With DFT (LDA), we obtain for ordered Mg0.25Cd0.75At2 (I-42m, No. 121) a calculated band gap of 1.1 eV.
With DFT-r2SCAN, we obtain for AuHf4C2S (P-6m2, No. 187) a calculated band gap of 0.0 eV.